Calculated properties

amorphous In-Ga-Zn oxide (In:Ga:Zn = 2:1:3), O atom (bonded to 2 In and 2 Zn; 3.00 Å from the defect) at an O vacancy holding one H (charge -1; as H on metal; the missing O was bonded to 1 In, 1 Ga and 1 Zn; nearest metals Zn at 1.7 Å, Ga at 1.7 Å, In at 2.3 Å, In at 2.8 Å and Zn at 3.2 Å) by DFT-r2SCAN (remark: not checked against measurements; a learned potential made the glass; it may ionize in a larger cell; metals trap two of the electrons, and in HSE06 such forms are almost never as stable as charge +1; without the cell's charged background, about 0.2 eV higher per unit of positive charge; with the core hole its sign may differ) => O 1s binding energy shift without final-state effects, relative to the O average in the defect-free film -0.24 eV, initial-state O 1s core-level binding energy shift relative to the same atom in the defect-free structure -0.20 eV
Ti(0001) with one top-layer Ti atom replaced by C, structural relaxation displaces carbon from the site by rev-vdW-DF2 (remark: this method missed its lab check on pure metals; magnetic, but relaxed without spin) => substitution energy of C for Ti (C referenced to gas-phase CH4 minus 2 H2, Ti to solid Ti) 0.77 eV
clean monoclinic ZrO2(001), ordered monolayer of the amine C4H11N (R-NH2 → RNH2*, R = butyl), 3.73 molecules/nm², 1 per cell by rev-vdW-DF2 => number of gauche defects in the tails 0 per cell, mean count of surface attachment bonds 1 per molecule, N–Zr adsorption bond length (N of the molecule, Zr of the surface) 2.40 Å
hydroxyl-terminated α-Al2O3(0001) (15.3 μ-OH/nm²), band of the bend of OH bonded to two Al (the 3rd highest in wavenumber of 3 such; 4 modes per cell) at the reacting site after the step O-H* + O-MoF5* → (O)2MoF4* + HF (earlier: MoF6 binds at O-H and loses F as HF), simulation cell of 1.4 nm² by DFT-PBEsol (remark: not checked against measurements; the product may have lower forms) => infrared intensity per cell for polarization perpendicular to the surface 100 km/mol
aqueous reaction HF + C6H10O3Si2 (SMILES O[Si](O)(O[SiH3])c1ccccc1) → SiH3(OH) + C6H7FO2Si (SMILES O[Si](O)(F)c1ccccc1), solutes in molecular (undissociated) form, 1 M in pure water, implicit solvation only by ωB97M-V/C-PCM//B3LYP-D4 (remark: checked against only a few measurements) => ΔG of reaction (25 °C) -26.1 kJ/mol
bare (0001) surface of α-quartz SiO2, capped by siloxane (Si–O–Si) bridges, etch step (*O)2SiF2 + HF(g) + NH3(g) → (*O)SiF3 + *OH + NH3(g) (HF breaking the Si-O back bond, with NH3 as the proton's relay; once the site has reacted with 2 HF), in-plane cell area of 1.44 nm² by r²SCAN+rVV10 (remark: not checked against measurements; a better way to the gas may need less) => E_des of the gaseous product 0.82 eV
gaseous GaCl(OiPr), name: chloro(isopropoxo)gallium by binary-encounter-Bethe (BEB) theory on Hartree-Fock orbitals with an ωB97M-V threshold (remark: this method missed its lab check) => maximum total electron ionization cross section σ_max 14.9 Å²
non-crystalline In–Ga–Zn oxide with [In]:[Ga]:[Zn] = 5:1:3, O atom (of those within 4 Å) whose 1s level changes most at interstitial H (charge -1) by LAK on r²SCAN geometries (remark: such values missed their lab check; a learned potential made the glass; some sites include a lasting rearrangement of the glass; most sites probably have a lower form) => ¹⁷O C_Q magnitude (mean of 24 sites) 3.04 MHz, smallest absolute ¹⁷O quadrupole coupling constant C_Q among 24 sites 0.74 MHz, unsigned ¹⁷O QCC (C_Q), max. over 24 sites 5.37 MHz, 1σ scatter of absolute ¹⁷O C_Q values over 24 sites 1.38 MHz, ¹⁷O NMR quadrupolar coupling magnitude abs(C_Q), averaged over the 3 sites with 2 O–In and 1 O–Zn bonds each 4.36 MHz, ¹⁷O NMR quadrupolar coupling magnitude abs(C_Q), averaged over the 5 sites with 2 O–In and 2 O–Zn bonds each 2.06 MHz
non-crystalline In–Ga–Zn oxide with [In]:[Ga]:[Zn] = 1:4:1, O atom (bonded to 1 In and 2 Ga; 3.50 Å from the defect) at an O vacancy (charge +2; the missing O was bonded to 1 Ga and 2 Zn; nearest metals Ga at 2.2 Å, Zn at 2.4 Å, Zn at 2.6 Å, Ga at 3.2 Å and Ga at 3.5 Å) by LAK on r²SCAN geometries (remark: such values missed their lab check; a learned potential made the glass; includes a lasting rearrangement of the glass) => C_Q (e²qQ/h) of ¹⁷O 4.77 MHz
aqueous NH3-assisted H2O2 oxidation of the Si-H bond of SiH(GeH3)2-H, a cluster model for SiGe, extra explicit H2O: 3, etchant: 1 M and preassociated, oxidation: multistep by PBE0-D3(BJ)/SMD//B3LYP-D4 (remark: this method missed its lab check; the change with temperature is unreliable) => log10 k (Eyring, per bond, k in s⁻¹, 80 °C, 1 M preassociated etchant) -3.5
2H-MoTe2 (P63/mmc) with O on 1% of the Te sites (2.6×10²⁰ cm⁻³), bulk layered crystal, periodic array of neutral dopants, at the undoped r2SCAN+rVV10 lattice, no spin-orbit coupling by r²SCAN on r²SCAN+rVV10 geometries (remark: not checked against measurements) => number of free carriers each dopant contributes to the host bands 0.00
cubic InAl3P4 (P-43m), substitutional Sr on the In site (Sr_In), ordered alloy by DD-RSH-CAM => nearest-neighbour Sr–P distance, charge state +3 2.93 Å, displacement of Sr from the lattice site in charge state +3 0.87 Å, nearest-neighbour Sr–P distance, charge state +2 2.88 Å, displacement of Sr from the lattice site in charge state +2 0.78 Å, nearest-neighbour Sr–P distance, charge state 0 2.79 Å, displacement of Sr from the lattice site in charge state 0 0.37 Å
the gas-phase ligand exchange SiCl3CH3 + Al(CH3)3 → SiCl2(CH3)2 + Al(CH3)2Cl by transition-state theory with Eckart tunneling on ωB97M-V//ωB97X-D3(BJ) (remark: not checked against measurements) => high-pressure-limit log₁₀(reaction efficiency per collision) at 100 °C -17.5, high-pressure-limit log₁₀(reaction efficiency per collision) at 200 °C -15.2, high-pressure-limit log₁₀(reaction efficiency per collision) at 300 °C -13.6, high-pressure-limit log₁₀(reaction efficiency per collision) at 400 °C -12.4
single H adatom on the Mg(0001) surface by RPBE (remark: not checked against measurements) => atomic adsorption energy with respect to the isolated atom (negative means binding) -2.251 eV
InSb (F-43m) with Si on 1.56% of the In sites (2.3×10²⁰ cm⁻³), periodic array of neutral dopants, at the undoped r2SCAN+rVV10 lattice, no spin-orbit coupling by DFT-r2SCAN (remark: not checked against measurements) => energy shift of the top of the valence band on doping, with the cores of the host atoms lined up -0.022 eV, Bloch character retained by the valence band edge 98 %, Si character of the VBM 0.1 %, CBM energy of the doped crystal relative to the pristine CBM, after alignment at the host cores -0.093 eV, spectral weight retained by the conduction band edge 92 %, fraction of the conduction band edge state on silicon 1.9 %
cubic Sc2O3 (Ia-3), Zr on Sc's site next to a vacancy of Sc, in its lowest form at each charge by DFT-HSE06 (remark: not checked against measurements) => P_min (q = -2, EF at VBM), lowest principal value of the elastic dipole tensor Pij (P > 0 for expansion) 7.5 eV, elastic dipole tensor, middle principal component, q = -2, EF at VBM, positive if the defect expands the lattice 8.4 eV, maximum eigenvalue of the elastic dipole tensor Pij for q = -2 and EF = E_VBM (positive = expansive) 15.8 eV
an extra Ni atom in amorphous HfAl2O5, charge +2, mean over cells by HSE06 on r²SCAN geometries (remark: not checked against measurements; a learned potential made the glass; a lower path may be missing) => overall barrier to travel 10 Å from the most stable position 2.36 eV
formation of neutral [BaF(OH)(H2O)4] from [BaF(H2O)7]⁺ in aqueous solution with release of H⁺ and 2 H2O by LC-ωPBE-D3(BJ)/SMD//B3LYP-D4 with no outer waters and a literature proton hydration energy (remark: the same calculation in ωB97M-V/SMD missed its lab check; the method's mean absolute error on like measurements is 4.1 log units) => pKa (25 °C) 17.5
3-atom Ag cluster on hydroxylated monoclinic HfO2(-111), with 2.3 terminal OH and 2.3 bridging OH per nm², lowest-energy geometry found, no chemical reaction with the support by r²SCAN+rVV10 (remark: this method missed its lab check) => Eb/n relative to isolated adatoms (positive = attractive) 0.88 eV, energy cost of splitting off one atom as an isolated adatom 0.81 eV, ΔE per atom relative to bulk metal 1.42 eV, Eb/n relative to isolated gas-phase atoms (positive = bound) 1.75 eV
substitutional F at the O site in a-InGaZnO with In:Ga:Zn = 2:2:1, site: O, original coordination: 3 In (2.05, 2.13, 2.16 Å), Fermi level: CBM, reference states: ½F2 and ½O2 by HISS (remark: a learned potential made the glass; not checked against measurements; one site in one model; includes a lasting rearrangement of the glass) => charged-state formation energy (q = -1) -0.63 eV
reaction Ru(C6H6)(chd)* → Ru(cyclo[CH2CHCHCHCHCH])(C6H6)* + H* on Ru(10-15) precovered with 1.2 chd per nm², 1.69 nm² cell, chd: 1,3-cyclohexadiene by RPBE//rev-vdW-DF2 (remark: DFT didn't follow the whole path; the clean surface's value is doubtful) => transition-state energy relative to that on the clean surface, both referenced to the gas phase 0.78 eV
gaseous VF5, name: vanadium pentafluoride by binary-encounter-Bethe (BEB) theory on G0W0 levels//ωB97X-D3(BJ) (remark: not checked against measurements) => maximum total electron ionization cross section σ_max 9.06 Å², electron energy E_max at peak ionization cross section 120 eV
reaction Co(acac)2* → Co(acac)* + acac* on Al/Co-terminated CoAl(110), acac: acetylacetonate by RPBE//rev-vdW-DF2 (remark: the program warned about an electronic state; the reactant is unbound in this method, so this means little) => barrier height from the adsorbed reactant to the transition state 0.81 eV
Ga-Zn-O in the amorphous phase (Ga:Zn at. ratio 1:1), hydroxyl's O at interstitial H (charge -1; with two electrons trapped on metals) by LAK ΔSCF on r²SCAN geometries (remark: a learned potential made the glass; without the cell's charged background, about 0.2 eV higher per unit of positive charge; some sites may ionize in a larger cell; most sites include a lasting rearrangement of the glass) => site-averaged O 1s CLS in 3-fold zinc coordination (6 sites, site BE minus mean O BE in the defect-free film) 0.71 eV